Q: What does DFT (r2SCAN) give for cubic UO2?
A: The modulus of elasticity in shear is 87 GPa and the elastic modulus (E) is 227 GPa.
Experiment gives it a shear modulus of 83 GPa (uraninite, 298 K) and a Young's modulus of 200 GPa.

Q: What does DFT (r2SCAN) give for trigonal SrMg2P2 in P-3m1?
A: The cell volume per atom is 23.2 Å³ per atom.